GaZn₂NaO₄ (I4̄2m, no. 121) by SCAN -> theoretical lowest direct band-gap energy E_dir 2.035 eV
BaLi₂AsP (I4mm, no. 107) by SOGGA (remark: doubtful: the gap is so narrow that the bands may be crossed or inverted) -> theoretical lowest direct band-gap energy E_dir 0.187 eV